Computed values

BCl3 on the 2×1 Si(100) surface, each dimer half OH- and half H-terminated, with the OH ends all on one side of the row (intact molecule, surface coverage 0.85 nm^-2) was studied in RPA@PBEsol//r2SCAN+rVV10 (remark: not checked against measurements; at best metastable, as a reacted form is lower in r2SCAN+rVV10), where its E_ad (negative values indicate attraction to the surface) equals -0.93 eV.